DFT results

According to r2SCAN meta-GGA, PdPtCuGa [F-43m] has a D(EF) with spin-orbit interaction of 0.40 per eV per atom.
At the HSE06 hybrid DFT level, UAl2O6 [C2/m] shows a calculated E_gap of 3.17 eV.